DFT results

HISS gives TaIrGe in P4/nmm, #129 a density of states within about 0.4 eV of the Fermi level of 0.194 states/eV per atom.
PBEsol+SOC gives Cu₄MnTe₄ in I4̄2m, #121 a density of states within about 0.2 eV of the Fermi level of 0.448 states/eV per atom, a largest spin moment on one atom of 3.629 μB and a largest orbital moment on one atom, in size of 0.051 μB.
PBEsol+DMFT predicts that Ti₃Te₂Se in R32, #155 has a largest lasting moment of a d shell in the paramagnet of 0.088 μB, a largest instantaneous moment of a d shell of 1.671 μB and a mass enhancement of the quasiparticles of 1.237.
DFT (r2SCAN) gives Ba₂SrCu₃As₃ in R32, #155 (+0.5% uniaxial strain along [11-20]) a calculated band gap of 0.00 eV.
r2SCAN+rVV10 predicts that TiNb₂ in P6₃/mmc, #194 has a calculated band gap of 0.00 eV.
r2SCAN+D3(BJ) gives In₂B₃N₄As in Imm2, #44 a volume of 11.5 Å³/atom.
HSE06+BSE predicts that ZnZrO3 in R3c (on the lattice of ZnTiO3) has a binding energy of the lowest direct exciton of 0.530 eV, an energy of the lowest bright exciton of 5.575 eV and a refractive index at 589 nm with excitons of 2.207.
DFT (r2SCAN) predicts that BaMoAsO6 in P-31m has a calculated band gap of 0.00 eV.